Simulation summary

Compound  Case  Theory  Remark  Result
isolated system of two neutral silver atoms  unrestricted formalism, lowest electronic state obtained  scalar-relativistic r2SCAN  -  net number of unpaired spins (0.35 Å apart) 4; net number of unpaired spins (0.4 Å apart) 6; net number of unpaired spins (0.45 Å apart) 6; net number of unpaired spins (0.5 Å apart) 6; net number of unpaired spins (0.6 Å apart) 0.00; net number of unpaired spins (0.7 Å apart) 0.00
an isolated pair of neutral Si and Sb atoms  lowest electronic state found, spin-unrestricted  scalar-relativistic r2SCAN  -  net number of unpaired spins (0.7 Å apart) 1; net number of unpaired spins (0.8 Å apart) 1; net number of unpaired spins (0.9 Å apart) 1; net number of unpaired spins (1 Å apart) 1; net number of unpaired spins (1.1 Å apart) 1; net number of unpaired spins (1.2 Å apart) 1
isolated I⁰–Ta⁰ atom pair  unrestricted formalism, lowest electronic state obtained  scalar-relativistic r2SCAN  spin-contaminated, so the true ground state's may differ  net number of unpaired spins (0.45 Å apart) 0.00; net number of unpaired spins (1.5 Å apart) 0.00; net number of unpaired spins (1.6 Å apart) 0.00; net number of unpaired spins (1.8 Å apart) 0.00; net number of unpaired spins (2 Å apart) 0.00
isolated He⁰–Ne⁰ atom pair  unrestricted formalism, lowest electronic state obtained  scalar-relativistic r2SCAN  -  net number of unpaired spins (0.6 Å apart) 0.00; net number of unpaired spins (0.7 Å apart) 0.00; net number of unpaired spins (0.8 Å apart) 0.00; net number of unpaired spins (0.9 Å apart) 0.00; net number of unpaired spins (1 Å apart) 0.00; net number of unpaired spins (1.1 Å apart) 0.00
an isolated pair of neutral Cl and Nb atoms  lowest electronic state found, spin-unrestricted  scalar-relativistic r2SCAN  -  net number of unpaired spins (0.6 Å apart) 2; net number of unpaired spins (0.7 Å apart) 2; net number of unpaired spins (0.8 Å apart) 2; net number of unpaired spins (0.9 Å apart) 2; net number of unpaired spins (1 Å apart) 0.00; net number of unpaired spins (1.1 Å apart) 2
isolated Ge⁰–W⁰ atom pair  unrestricted formalism, lowest electronic state obtained  scalar-relativistic r2SCAN  -  net number of unpaired spins (0.8 Å apart) 0.00; net number of unpaired spins (0.9 Å apart) 0.00; net number of unpaired spins (1 Å apart) 0.00; net number of unpaired spins (1.1 Å apart) 2; net number of unpaired spins (1.2 Å apart) 2; net number of unpaired spins (1.4 Å apart) 4
isolated V⁰–Zr⁰ atom pair  unrestricted formalism, lowest electronic state obtained  scalar-relativistic PBE0  unlike r2SCAN's  net number of unpaired spins (1.5 Å apart) 3; net number of unpaired spins (1.6 Å apart) 3
isolated Ga⁰–Lu⁰ atom pair  unrestricted formalism, lowest electronic state obtained  scalar-relativistic r2SCAN  -  net number of unpaired spins (0.9 Å apart) 2; net number of unpaired spins (1 Å apart) 0.00; net number of unpaired spins (1.1 Å apart) 0.00; net number of unpaired spins (1.2 Å apart) 0.00; net number of unpaired spins (1.3 Å apart) 0.00; net number of unpaired spins (1.4 Å apart) 0.00